Computed values

With r2SCAN+SOC, we obtain for Ti2CuGe in P4/mmm a calculated band-gap energy of 0.00 eV.
Calculations on YRh2NiB in P4/mmm (-2% uniaxial strain along [100]) with PBEsol yield a calculated band-gap energy of 0.00 eV.
With PBE0, we obtain for BiLuO3 in No. 148 (at 6 GPa) a calculated band-gap energy of 4.30 eV.
With HSE06+D3(BJ), we obtain for ordered SnS0.5Se1.5 in No. 6 a calculated band-gap energy of 1.40 eV.